When gaseous Fe(dmbd)(CO)2⁺ (doublet, cation of: dicarbonyl(2,3-dimethylbutadiene)iron) is calculated with ωB97X-D3(BJ) (remark: a ground state's spin is unsure), the energy of zero-point vibrations is 4.460 eV.

When gaseous W(CO)4(PF3) (name: tetracarbonyl(trifluorophosphine)tungsten) is calculated with ωB97X-D3(BJ), the energy of zero-point vibrations is 1.198 eV.

We ran ωB97X-D3(BJ) on gaseous Mg(iPr-amd) (name: (N,N'-diisopropylacetamidinato)magnesium) and found that its energy of zero-point vibrations is 6.690 eV.

We ran ωB97X-D3(BJ) on gaseous SiF3(OH)⁺ (doublet, cation of: trifluoro(hydroxy)silane) and found that its energy of zero-point vibrations is 0.586 eV, its lowest harmonic frequency is 98 cm^-1 and its highest harmonic vibrational frequency is 3518 cm^-1.

We ran ωB97X-D3(BJ) on gaseous SiI(NMe2)3⁻ (doublet, anion of: tris(dimethylamino)iodosilane) (remark: the ion is at best metastable) and found that its energy of zero-point vibrations is 6.770 eV.

When gaseous BCl(NMe2) (name: chloro(dimethylamido)boron) is calculated with ωB97X-D3(BJ), the energy of zero-point vibrations is 2.391 eV.

We ran ωB97X-D3(BJ) on gaseous Cr(CO)3⁺ (sextet, cation of: tricarbonylchromium) and found that its energy of zero-point vibrations is 0.580 eV, its lowest harmonic frequency is 37 cm^-1 and its highest harmonic vibrational frequency is 2310 cm^-1.

When gaseous SnCl2(SMe2) (name: dichloro(dimethyl sulfide)tin) is calculated with ωB97X-D3(BJ), the energy of zero-point vibrations is 2.192 eV.

We ran ωB97X-D3(BJ) on gaseous SnH(SiH3) (name: hydrido(silyl)tin) and found that its energy of zero-point vibrations is 0.801 eV, its lowest harmonic frequency is 102 cm^-1 and its highest harmonic vibrational frequency is 2223 cm^-1.

We ran ωB97X-D3(BJ) on gaseous AlMe(O2CH)⁺ (singlet, cation of: (formato)(methyl)aluminium) and found that its energy of zero-point vibrations is 1.659 eV.

When gaseous Si(vinyl)F3⁺ (doublet, cation of: trifluoro(vinyl)silane) is calculated with ωB97X-D3(BJ), the energy of zero-point vibrations is 1.364 eV.

When gaseous SnCl2(AsH3)⁻ (doublet, in loosely held pieces, anion of: (arsine)dichlorotin) is calculated with ωB97X-D3(BJ), the energy of zero-point vibrations is 0.680 eV, the lowest harmonic frequency is 32 cm^-1 and the highest harmonic vibrational frequency is 2300 cm^-1.

When gaseous CuCp(py) (name: (cyclopentadienyl)(pyridine)copper) is calculated with ωB97X-D3(BJ), the energy of zero-point vibrations is 4.751 eV.

When gaseous SiH2(OSiMe3)⁺ (singlet, cation of: dihydrido(trimethylsiloxo)silicon) is calculated with ωB97X-D3(BJ), the energy of zero-point vibrations is 3.613 eV.

We ran ωB97X-D3(BJ) on gaseous RuMe3⁻ (singlet, anion of: trimethylruthenium) and found that its energy of zero-point vibrations is 2.811 eV.

We ran ωB97X-D3(BJ) on gaseous HfF4(PMe3) (name: tetrafluoro(trimethylphosphine)hafnium) and found that its energy of zero-point vibrations is 3.346 eV.